Calculated properties

silicon at a Σ5 coincidence-site-lattice symmetric tilt boundary in fcc Ir, (210) plane and [001] tilt axis, Ir-site substitution, solute areal density 3.03 nm⁻²
functional: r2SCAN meta-GGA
shortest Si-Ir distance: 2.33 Å
Bader charge of the Si solute: 1.40 e
expansion normal to the boundary, relative to the clean one: -0.13 Å